{"formula": "CsK₂Br₃ (cesium potassium bromide)", "sg": "Immm, no. 71", "xc": "G0W0+BSE", "binding energy of the lowest direct exciton [eV]": 0.924, "energy of the lowest bright exciton [eV]": 6.257, "refractive index at 589 nm with excitons": 1.659}
{"formula": "palmierite-type Ba3Nb2O8", "sg": "R-3m", "xc": "HSE06+BSE", "binding energy of the lowest direct exciton [eV]": 1.218, "energy of the lowest bright exciton [eV]": 5.087, "refractive index at 589 nm with excitons": 1.994}
{"formula": "AlB2N3", "sg": "I-4m2", "case": "+1% biaxial strain in the (001) plane, other dimensions held", "xc": "HSE06+BSE", "binding energy of the lowest direct exciton [eV]": 0.333, "refractive index at 589 nm with excitons": 2.188}
{"formula": "LuZrTaO₆ (lutetium zirconium tantalum oxide)", "sg": "P4₂nm, no. 102", "xc": "HSE06+BSE", "remark": "doubtful", "binding energy of the lowest direct exciton [eV]": 0.527, "refractive index at 589 nm with excitons": 2.244}